Q: What does AM05 give for ScIn2N3 (space group #156) (remark: doubtful)?
A: The hole effective mass (harmonic mean over directions) is 0.691 m₀.

Task: estimate the DFT-PBEsol result for Li2TlCl3 (space group #115).
Answer: hole effective mass (harmonic mean over directions) 1.564 m₀, polycrystalline shear modulus in the Voigt-Reuss-Hill approximation 9.81 GPa, VRH Young's modulus 26.26 GPa, elastic constant C11 44.34 GPa, elastic constant C12 14.81 GPa and elastic constant C13 21.96 GPa

Q: What does DFT-PBEsol give for Sn2SiSeS3 (space group #8) (remark: doubtful)?
A: The hole effective mass (harmonic mean over directions) is 0.291 m₀.

Q: What does HISS give for LaAgF4 (space group #123) (remark: doubtful)?
A: The hole effective mass (harmonic mean over directions) is 8.126 m₀.

Q: What does rev-vdW-DF2 give for PtTeCl2 (space group P-1) (remark: doubtful)?
A: The hole effective mass (harmonic mean over directions) is 0.782 m₀.

Q: What does r2SCAN-L give for MgCd3SeTe3 (space group P3m1)?
A: The hole effective mass (harmonic mean over directions) is 0.324 m₀.

Task: estimate the DFT-PBEsol result for Ca2ZrSnN4 (space group #10).
Answer: hole effective mass (harmonic mean over directions) 0.375 m₀

Task: estimate the DFT-r2SCAN result for ZnSnWO6 (space group P-31c) (remark: doubtful).
Answer: hole effective mass (harmonic mean over directions) 3.035 m₀

Task: estimate the DFT-PBEsol result for W3TeO12 (space group #148).
Answer: hole effective mass (harmonic mean over directions) 4.857 m₀, median of the optical transition energies 4.244 eV and mixing energy relative to TeO3 and WO3 in the R-3c structure 3.115 meV/atom

Q: What does DFT-r2SCAN give for CsLu2Br7 (space group #65) (remark: doubtful: two programs disagree under PBEsol)?
A: The hole effective mass (harmonic mean over directions) is 1.853 m₀.

Task: estimate the DFT-r2SCAN result for Ca2ZnNSb (space group #11).
Answer: hole effective mass (harmonic mean over directions) 0.213 m₀, polycrystalline shear modulus in the Voigt-Reuss-Hill approximation 35.64 GPa, VRH Young's modulus 88.30 GPa, Poisson's ratio from the Hill-averaged bulk and shear moduli 0.239, longitudinal acoustic velocity (polycrystalline average) 4.924 km/s and speed of sound (shear waves, polycrystal) 2.884 km/s

Task: estimate the r2SCAN+rVV10 result for a two-dimensional (2D) nanosheet of AgP2BiSe6 (space group #148) (2 layers thick).
Answer: hole effective mass (harmonic mean over directions) 1.116 m₀

Task: estimate the rev-vdW-DF2 result for Tl4ZrSe4 (space group #12) (remark: doubtful).
Answer: hole effective mass (harmonic mean over directions) 0.486 m₀

Q: What does r2SCAN+rVV10+SOC give for In2SnBr2I2 (space group #12)?
A: The hole effective mass (harmonic mean over directions) is 0.676 m₀.

Q: What does PBEsol+D3(BJ) give for LiBaBi (space group #194)?
A: The hole effective mass (harmonic mean over directions) is 0.139 m₀.

Q: What does DFT-r2SCAN give for MgZn2Hg2Se2Te3 (space group P1)?
A: The hole effective mass (harmonic mean over directions) is 0.204 m₀.